{"compound": "initial complex formed between Pt(CH3)2 and NH3 in the gas phase before the oxidative-addition step that yields PtH(CH3)2(NH2)", "system": "2S+1 = 1", "method": "PBE0-D3(BJ)//ωB97X-D3(BJ)", "remark": "not checked against measurements", "ΔH_298 with respect to the isolated reactants [kJ mol⁻¹]": -91.8}
{"compound": "vanadium nitride (VN)", "space_group": "P-6m2", "system": "migration of the aluminum interstitial", "method": "r2SCAN", "Bader charge on Al in the most stable configuration [e]": 1.84, "local magnetic moment on Al in the most stable configuration [μ_B]": 0.0, "relaxation volume Ω_rel of the lowest-energy state [Å3]": 15.6, "shortest Al–N interatomic distance in the most stable configuration [Å]": 1.73, "shortest Al–V interatomic distance in the most stable configuration [Å]": 2.22}